- MnxY1−xCoGe (x = 0.5) [#62], random alloy: r²SCAN site-averaged size of the atomic-sphere spin moment on manganese 3.83 Bohr magnetons, site-averaged size of the atomic-sphere spin moment on yttrium 0.05 Bohr magnetons, site-averaged size of the atomic-sphere spin moment on cobalt 0.90 Bohr magnetons
- bixbyite In2O3 [#206], indium-site silicon adjacent to an indium monovacancy (Si_In–V_In): HSE06 pair binding energy (energy released on pairing) for Si_In⁺¹ + V_In⁻³ -> (Si_In–V_In)⁻² 1.71 eV
- intermetallic Mn2Au5 [#12], (001) slab, outermost layer Au, subsurface Au, Mn, Au, Au and Mn and, on the other side, outermost layer Au, subsurface Mn: r²SCAN average surface energy 1.34 J/m², mean tensile surface stress averaged over in-plane directions 1.7 N/m
- AlAs, B migration by the interstitial mechanism, zinc-blende, charge +1: HSE06 migration energy for three-dimensional diffusion 0.39 eV
- zinc-blende SiGe [#216], germanium-site boron adjacent to silicon-site phosphorus (B_Ge–P_Si), an ordered alloy: HSE06 (remark: shallow levels aren't counted) only stable defect charge 0 e
- Ni3CdN [Pm-3m], (111) surface, ending in Ni3Cd over N and, on the other side, ending in N over Ni3Cd: r²SCAN average surface energy 1.67 J/m², mean tensile surface stress averaged over in-plane directions 2.0 N/m
- GeSi2As3 [#12], self-trapped hole: r²SCAN+rVV10 (remark: no self-trapped carrier was found) polaron stabilization energy 0.00 eV
- FeSi2 (iron silicide) [#123], dilute Mg solute: r²SCAN (remark: it replaces Si) dissolution enthalpy under solute-saturated conditions 0.88 eV, volume change 6.0 Å³ per solute atom
- Ca4Mn2O7 (calcium manganese oxide) [#64]: r²SCAN+U distance to the convex hull 28 meV atom⁻¹, theoretical density 3.92 g/cm^3
- monoclinic CaFeO3, (10-1) slab, outermost layer 2 O, subsurface O: r²SCAN E_surf 1.03 J/m²
- hexagonal MoSi2, (10-10) slab, outermost layer half a plane of Mo, subsurface 2 Si: r²SCAN E_surf 2.41 J/m²
- baddeleyite-type HfO2, hafnium-site tin adjacent to fluorine at an interstitial site (Sn_Hf–F_i): HSE06 (remark: Sn_Hf–F_i can rearrange into a lower defect; F_i can rearrange into a lower defect) pair binding energy (energy released on pairing) for Sn_Hf⁰ + F_i⁻¹ -> (Sn_Hf–F_i)⁻¹ 0.06 eV, pair binding energy (energy released on pairing) for Sn_Hf⁻² + F_i⁻¹ -> (Sn_Hf–F_i)⁻³ 0.12 eV